Simulation summary

[r2SCAN+U+rVV10] InCoF7 (Cm): ρ = 4.26 g/cm³, energy relative to the most stable decomposition products = 18 meV per atom
[r²SCAN] RuZnAg2O4 (P-1): ρ = 7.43 g/cm³, energy relative to the most stable decomposition products = 20 meV per atom, crystal binding energy relative to isolated atoms = 4.00 eV per atom
[r2SCAN+rVV10] ZrAsF (Pnma): ρ = 6.35 g/cm³, energy relative to the most stable decomposition products = 195 meV per atom, crystal binding energy relative to isolated atoms = 5.52 eV per atom
[r²SCAN] TiFe2Si (Fm-3m): ρ = 6.93 g/cm³, energy relative to the most stable decomposition products = -37 meV per atom, crystal binding energy relative to isolated atoms = 5.20 eV per atom
[r²SCAN] AlSc4N5 (Cmc21): ρ = 4.15 g/cm³, energy relative to the most stable decomposition products = 45 meV per atom, crystal binding energy relative to isolated atoms = 6.39 eV per atom
[r2SCAN+rVV10] GeTa2Te6 (C2/m): ρ = 8.19 g/cm³, energy relative to the most stable decomposition products = 28 meV per atom, crystal binding energy relative to isolated atoms = 4.28 eV per atom, N(EF) = 0.36 per eV per atom
[r2SCAN+rVV10] LaGeP2 (P1): ρ = 5.00 g/cm³, energy relative to the most stable decomposition products = 46 meV per atom, crystal binding energy relative to isolated atoms = 4.76 eV per atom, N(EF) = 0.01 per eV per atom
[r²SCAN] Sc9B (P6322): ρ = 2.92 g/cm³, energy relative to the most stable decomposition products = 109 meV per atom, crystal binding energy relative to isolated atoms = 4.27 eV per atom, N(EF) = 0.66 per eV per atom
[r2SCAN+rVV10] FePS3 (C2/m): ρ = 3.15 g/cm³, energy relative to the most stable decomposition products = 6 meV per atom, crystal binding energy relative to isolated atoms = 3.96 eV per atom [experiment: density 3.1 g/cm³ (X-ray density, X-ray diffraction)]
[r²SCAN] CuBiO3 (R3c): ρ = 9.09 g/cm³, energy relative to the most stable decomposition products = 64 meV per atom, crystal binding energy relative to isolated atoms = 3.86 eV per atom
[r2SCAN+rVV10] HfRhAg3O5 (Pc): ρ = 8.24 g/cm³, energy relative to the most stable decomposition products = 62 meV per atom, crystal binding energy relative to isolated atoms = 5.08 eV per atom
[r2SCAN+rVV10] GaLa3P4 (P2/m): ρ = 4.85 g/cm³, energy relative to the most stable decomposition products = 134 meV per atom, crystal binding energy relative to isolated atoms = 5.10 eV per atom
[r²SCAN] Sn3PtTa2 (Pmma): ρ = 10.02 g/cm³, energy relative to the most stable decomposition products = 117 meV per atom, crystal binding energy relative to isolated atoms = 5.40 eV per atom, N(EF) = 0.44 per eV per atom
[r²SCAN] Al2ZnNaN3 (Pmn21): ρ = 3.68 g/cm³, energy relative to the most stable decomposition products = 39 meV per atom, crystal binding energy relative to isolated atoms = 4.39 eV per atom, N(EF) = 0.01 per eV per atom
[r²SCAN] Ru3ErO9 (R-3m): ρ = 6.26 g/cm³
[r²SCAN] Ga3Ge2 (C2/c): ρ = 5.55 g/cm³, energy relative to the most stable decomposition products = 43 meV per atom, crystal binding energy relative to isolated atoms = 3.21 eV per atom, N(EF) = 0.14 per eV per atom
[revTPSS] AlFe8TaHf2 (P-4m2): ρ = 10.75 g/cm³, N(EF) = 0.67 per eV per atom
[r2SCAN+U] RuCoBO5 (C2/c): ρ = 5.43 g/cm³, energy relative to the most stable decomposition products = 101 meV per atom
[r²SCAN] Zr6AlGe (Fm-3m): ρ = 6.51 g/cm³, energy relative to the most stable decomposition products = 110 meV per atom, crystal binding energy relative to isolated atoms = 5.55 eV per atom, N(EF) = 0.66 per eV per atom
[r²SCAN] LaSmSiO5 (P-1): ρ = 5.89 g/cm³, energy relative to the most stable decomposition products = 40 meV per atom [experiment: LaSmSiO5 (P21/c): density 6.1 g/cm³ (solid solution)]
[r²SCAN] MoAlYN4 (I222): ρ = 4.74 g/cm³, crystal binding energy relative to isolated atoms = 5.46 eV per atom
[r²SCAN] CrMoTaC (P4/nmm): ρ = 10.77 g/cm³, crystal binding energy relative to isolated atoms = 6.13 eV per atom, N(EF) = 0.359 per eV per atom
[r2SCAN+rVV10] Bi2Se3 (P21/c): ρ = 7.33 g/cm³, energy relative to the most stable decomposition products = 51 meV per atom, crystal binding energy relative to isolated atoms = 3.03 eV per atom [experiment: Bi2Se3 (R-3m): density 7.51 g/cm³ (298 K), cohesive energy 2.62 eV per atom (heats of formation)]
[r²SCAN] Pt3CaP2F2 (C2/m): ρ = 9.34 g/cm³, energy relative to the most stable decomposition products = 150 meV per atom, crystal binding energy relative to isolated atoms = 5.24 eV per atom, N(EF) = 0.25 per eV per atom